r2SCAN+SOC predicts that Mg₂ZrRh (I4/mmm) has a calculated electronic band gap of 0.00 eV. HISS predicts that the (110) surface plane of PdAg₂F₅ (C2/c) (9.6 Å slab) has a calculated electronic band gap of 0.51 eV.